Simulation summary

formula	case	theory	remark	largest F–W–H bond angle [degrees]	H–W–H angle [degrees]
gaseous WH2F3	name: trifluorodihydridotungsten	ωB97X-D3(BJ)	-	119	122
gaseous WH2F3⁻	singlet, anion of: trifluorodihydridotungsten	ωB97X-D3(BJ)	a ground state's spin is unsure	146	68